| crystal | symmetry | system | functional | result | experiment |
|---|---|---|---|---|---|
| Sc₆Zn₂AlIn₃ | I4mm | - | PET-MAD-S 1.6 (machine-learned potential) | compression modulus 68 GPa | - |
| Cd₃Hg₂SeTe₄ | R3m | biaxial ε∥ = -2.4%, (101̄0) plane | HSE06 hybrid DFT | calculated minimum direct band gap 0.599 eV; strain energy per atom 8.188 meV atom⁻¹; mean biaxial stress (tension positive) -1.605 GPa | - |
| silicon carbide (SiC) | P6̄m2 | uniaxial strain ε = -3% along [0001] | r²SCAN+rVV10 | avg. transverse strain εT 0.011 % | - |
| Cu₂Al₂SO₃ | Pm | - | r2SCAN meta-GGA | highest phonon frequency at q = 0 for the cell used in the calculation 675.8 cm⁻¹ | - |
| ZrAgGa2 | P4/mmm | at 1.5 GPa | r2SCAN meta-GGA | change in cell volume -1.286 % | - |
| Hg₄Se₃Te | R3m | keeping the Cd₄Se₃Te lattice | r2SCAN meta-GGA | lowest zone-center optical phonon frequency (negative if imaginary) 14.22 cm⁻¹ | - |
| Nb2O5 | C2/m | - | DFT-LDA | average high-frequency dielectric constant 4.339; directionally averaged long-wavelength refractive index 2.083 | Nb2O5 (B, C2/c): refractive index 2.64 (at 632.8 nm) |
| HfTiAl₂ | P4/mmm | - | r2SCAN meta-GGA | a 4.096 Å; unit-cell parameter c 4.139 Å; mass per unit volume 6.704 g/cm^3; mean distance to the closest neighbouring atom 2.896 Å; d_min(Ti–first shell) 2.896 Å; d_max from Ti to its first coordination shell 2.911 Å | - |